First-principles data

In5Mg (P-3m1) by DFT-r2SCAN → ρ 6.62 g/cc, atomization energy per atom 2.33 eV/atom, N(E_F) 0.36 per eV per atom
F5NbOTl2 (I4mm) by r2SCAN+rVV10 → ρ 6.40 g/cc, decomposition energy (negative if stable) 42 meV/atom, atomization energy per atom 4.79 eV/atom
BiMnRuO6 (P-31c) by DFT-r2SCAN → ρ 6.99 g/cc, atomization energy per atom 4.70 eV/atom
calcium dichloride (P42/nmc) by r2SCAN+rVV10 → ρ 2.49 g/cc, decomposition energy (negative if stable) 41 meV/atom, atomization energy per atom 4.38 eV/atom [expt.: CaCl2 (Pnnm): density 2.1 g/cm³ (298 K), cohesive energy 296.2 kcal/mol, or 4.281 eV per atom (298 K)]
CsRhSb (P4/nmm) by DFT-PBE → ρ 5.12 g/cc, decomposition energy (negative if stable) 10 meV/atom, atomization energy per atom 3.45 eV/atom, N(E_F) 0.69 per eV per atom
FeNiSi2 (Fm-3m), spin polarization neglected by DFT-r2SCAN → ρ 6.70 g/cc, atomization energy per atom 4.79 eV/atom, N(E_F) 1.00 per eV per atom
O8PbSn3 (Cmmm) by r2SCAN+rVV10 → ρ 7.68 g/cc, decomposition energy (negative if stable) 10 meV/atom, atomization energy per atom 4.74 eV/atom
CuRhSe3Te (Pc) by DFT-r2SCAN → ρ 7.32 g/cc, decomposition energy (negative if stable) 16 meV/atom, atomization energy per atom 3.51 eV/atom, N(E_F) 0.28 per eV per atom
C2N2Ni (Cmcm) by r2SCAN+rVV10 → ρ 2.56 g/cc, decomposition energy (negative if stable) 320 meV/atom, atomization energy per atom 5.68 eV/atom [expt.: C2N2Ni (tetragonal): density 2.393 g/cm³]
Al2RaTe4 (Cccm) by r2SCAN+rVV10 → ρ 5.11 g/cc, decomposition energy (negative if stable) -59 meV/atom, atomization energy per atom 3.78 eV/atom
NbVB8 (Pmmm) by DFT-PBE → ρ 4.48 g/cc, decomposition energy (negative if stable) 262 meV/atom, atomization energy per atom 6.42 eV/atom, N(E_F) 0.33 per eV per atom
Co3Fe3Ta2 (P-4m2) by DFT-r2SCAN → ρ 11.30 g/cc, decomposition energy (negative if stable) 63 meV/atom, atomization energy per atom 5.64 eV/atom, N(E_F) 0.45 per eV per atom
CoF6Fe (P21/c) by DFT-PBE → ρ 3.45 g/cc, decomposition energy (negative if stable) 2 meV/atom, atomization energy per atom 4.09 eV/atom
Eu4PdPt3 (Pm) by DFT-r2SCAN → ρ 11.07 g/cc, decomposition energy (negative if stable) 11 meV/atom, atomization energy per atom 4.69 eV/atom, N(E_F) 1.23 per eV per atom
GaRbSe2 (I-42d) by r2SCAN+rVV10 → ρ 4.41 g/cc, decomposition energy (negative if stable) 63 meV/atom, atomization energy per atom 3.40 eV/atom
Li2ScPd2As2 (R-3m) by DFT-r2SCAN → ρ 6.21 g/cc, atomization energy per atom 3.87 eV/atom, N(E_F) 0.27 per eV per atom